LDA gives CsHI2 (I4/mcm, No. 140) (remark: without LO-TO splitting) a top optical phonon of 953 cm⁻¹.
PBEsol gives GaNiV (P63/mmc, No. 194) (remark: without LO-TO splitting) a top optical phonon of 288 cm⁻¹.
PBEsol predicts that AlInO3 (R3c, No. 161) (biaxial ε_∥ = -2%, (10-10) plane) (remark: without LO-TO splitting) has a top optical phonon of 705 cm⁻¹.
rVV10 gives C3H5I5NNb (Pna21, No. 33) (remark: without LO-TO splitting) a top optical phonon of 3034 cm⁻¹.
PET-OMat-S (machine-learned potential) predicts that Na2CsAs (Fm-3m, No. 225) (remark: without LO-TO splitting) has a top optical phonon of 133 cm⁻¹.
PBEsol gives NaNCO (R3m, No. 160) (remark: without LO-TO splitting) a top optical phonon of 2268 cm⁻¹.
PBEsol gives Cu2Cd3Sn (Cmmm) (remark: without LO-TO splitting) a top optical phonon of 159 cm⁻¹.
SevenNet-0 (machine-learned potential) gives Cd2MgSeTe2 (Immm, No. 71) (remark: without LO-TO splitting) a top optical phonon of 197 cm⁻¹.
LDA gives Zn2BaO3 (Immm, No. 71) (remark: without LO-TO splitting) a top optical phonon of 580 cm⁻¹.
PET-OMat-S (machine-learned potential) predicts that ZrTiFe2Ir2In2 (P-4m2) (remark: without LO-TO splitting) has a top optical phonon of 257 cm⁻¹.
r2SCAN gives half-Heusler BiNiY (biaxial ε_∥ = +1%, (001) plane) (remark: without LO-TO splitting) a top optical phonon of 178 cm⁻¹.
PET-OMAD-S (machine-learned potential) predicts that Ga2TlAg3S6 (I-4, No. 82) (remark: without LO-TO splitting) has a top optical phonon of 353 cm⁻¹.